Calculated properties

PBEsol+SOC gives LiB [P63/mmc] a N(E) within ~0.2 eV of E_F of 0.159 states/eV per atom and a mean Fermi velocity ⟨v_F⟩ of 5.672 10⁵ m/s.